a bilayer of α-In2Se3 (fourfold side up) on α-In2Se3 (fourfold side down) sliding from AbBcA BaCcB to AbBcA CbAaC stacking, at +2% biaxial strain, sites lettered from the bottom, anions in capitals
functional: r²SCAN+rVV10
remark: not checked against measurements
γ_DW (shear, Frenkel-Kontorova): 0.730 eV/nm
tensile domain wall energy (Frenkel-Kontorova model): 1.300 eV/nm
tensile soliton width (Frenkel-Kontorova model): 5.80 nm

a parallel bilayer of InSe sliding from AbbA BccB to AbbA CaaC stacking, under a vertical pressure of 2 GPa, sites lettered from the bottom, anions in capitals
functional: LDA
remark: not checked against measurements
γ_DW (shear, Frenkel-Kontorova): 0.994 eV/nm
tensile domain wall energy (Frenkel-Kontorova model): 1.664 eV/nm
tensile soliton width (Frenkel-Kontorova model): 3.70 nm